Calculated properties

Q: What does HSE06 give for an interstitial N atom (Nᵢ) in InGaZnO₄ (IGZO) (P2/m, No. 10) (Ga and Zn ordered in rows, charge +1, spin 1, about Cs symmetry, nucleus: In with 6 O at 2.10 to 2.31 Å, 2.95 Å from the atom with the most spin) (remark: this charge is never the stable one)?
A: The C_Q(¹¹⁵In) is 207 MHz, the nuclear quadrupole coupling asymmetry η is 0.20, the Voronoi spin population of the atom is 0.007 electrons, the N_s↑ − N_s↓ in the atom's PAW sphere is 0.002 electrons, the integrated p spin density inside the atomic PAW sphere is 0.004 electrons and the d-orbital spin population in the atom's PAW sphere is 0.004 electrons.

Q: What does HSE06 give for the Zn–vacancy complex (ZnIn–VIn) in bixbyite indium(III) oxide (Ia3̄, No. 206) (charge -1, spin 1/2, on the In site with 6 O at a mean 2.18 Å and the In site with 6 O at a mean 2.19 Å, about C1 symmetry, nucleus: In with 6 O at 2.11 to 2.47 Å, 2.47 Å from the atom with the most spin)?
A: The C_Q(¹¹⁵In) is 293 MHz, the nuclear quadrupole coupling asymmetry η is 0.30, the Voronoi spin population of the atom is -0.002 electrons, the N_s↑ − N_s↓ in the atom's PAW sphere is -0.001 electrons and the integrated p spin density inside the atomic PAW sphere is -0.001 electrons.